[r²SCAN] lithium iodate in P6_3, (0001)-plane biaxial strain: +1.6%: strain energy per atom = 2.502 meV per atom, direction-averaged in-plane stress σ_ip (positive for tension) = 1.828 GPa
[rVV10] PbC2N2S2 in P-1: ΔH_f = -0.03 eV atom⁻¹; vs observed: PbC2N2S2 (C2/c): formation enthalpy = 27.5 kcal/mol (298 K)
[r²SCAN] ordered AgBTe0.5SSe0.5 in C2: electron band mass = 0.33 m₀
[r²SCAN] TiMo3 in P4/nmm: mean atomic volume = 15.7 Å³ per atom
[rMS-RPBEl] CdAu in Pnma, using the AuGa cell parameters: density of states N(E) averaged over approximately E_F ± 0.2 eV = 0.281 states/eV per atom
[r²SCAN] Cu2SnS3 in Imm2, at 6 GPa: longest center-to-vertex distance in the Cu coordination polyhedron = 2.261 Å, volumetric strain = -6.572 %
[HSEsol] NiBa3O4 in R-3c, uniaxial strain ε = +1.2% along [11-20]: net magnetic moment μ = 0.25 μB/atom
[HSE] L12 AgPt3 in Pm-3m, uniaxial strain ε = +2% along [110]: calculated band gap E_g = 0.00 eV
[PET-MAD-S 1.6 (machine-learned potential)] Ti4MoWC4 in Pm, -1.5% biaxial strain in the (001) plane: mean atomic volume = 11.4 Å³ per atom
[SevenNet-l3i5 (machine-learned potential)] Sr2KO6I in R-3: mean atomic volume = 16.2 Å³ per atom
[rigid-ion Morse (force field)] ordered Ba0.5Sr0.5Cu2O2 in I-4m2 (remark: doubtful: it relaxed to a cell whose proportions differ from the given one's by over 8%): mean atomic volume = 14.9 Å³ per atom
[optB86b-vdW] Rh6WV in P4/mmm: density of states N(E) averaged over approximately E_F ± 0.2 eV = 0.706 states/eV per atom
[LDA] BiCuLi2S4 in I-42m: density of states N(E) averaged over approximately E_F ± 0.4 eV = 0.389 states/eV per atom
[MACE-MPA-0 (machine-learned potential)] InMn2Y in R3m: lowest q = 0 optical phonon frequency ν_opt (minus sign if imaginary) = 111.5 cm-1
[HSE] Ga4B3P7 in R3m: electron band mass = 0.31 m₀
[HSE] PbCdLi2O4 in I-42m: calculated band gap E_g = 2.04 eV
[GGA-PBEsol] Mg2Bi3As in C2: Voigt–Reuss–Hill shear modulus = 9.59 GPa, E_Hill = 25.43 GPa, ν_H = 0.325, longitudinal wave speed c_L in a polycrystal = 2.293 km/s, transverse sound velocity v_t of the polycrystalline aggregate = 1.167 km/s, Debye temperature from elastic wave velocities = 126.0 K
[LDA] HfAg2Cs2SeS3 in P1 (remark: doubtful: it includes the strain energy of another functional's geometry): energy relative to the composition-weighted average of Cs2Ag2HfSe4 and Cs2Ag2HfS4 in their C222 forms = 1.174 meV per atom
[HSE] Rh5Mg in P-62m: calculated band gap E_g = 0.00 eV
[HSE] Zn3AuIr2 in P4/mmm: bulk modulus B = 182 GPa
[HSE] NiMn2Ge in P4/mmm: net magnetic moment μ = 2.28 μB/atom
[GGA-PBEsol] TaRb3SeTe3 in R3m: calculated band gap E_g = 1.44 eV
[GGA-PBEsol] Pt4SO3 in I-42m: bulk modulus B = 188 GPa
[HSE] ordered Ge0.1Sn0.9 in R3m, (0001)-plane biaxial strain: +3%: mean atomic volume = 35.5 Å³ per atom